Simulation summary

crystal	space group	theory	remark	energy of formation [eV/atom]	observed
Ta2O5	Cmmm	MS2	doubtful: it includes the strain energy of another functional's geometry	-2.93	Ta2O5 (phase not stated): formation enthalpy -2090 kJ/mol (298 K)